First-principles data

ordered Mg₀.₁₂₅Zn₀.₈₇₅Se (space group No. 216), Si_Se, ordered alloy, 16e Wyckoff site, 4-fold Zn coordination, average bond length 2.47 Å
functional: DFT (r2SCAN)
closest silicon–selenium distance, charge state +4: 2.44 Å
off-centre displacement of the Si atom at charge +4: 2.07 Å
closest silicon–zinc distance, charge state +2: 2.30 Å
off-centre displacement of the Si atom at charge +2: 1.48 Å
closest silicon–zinc distance, charge state 0: 2.34 Å
off-centre displacement of the Si atom at charge 0: 0.09 Å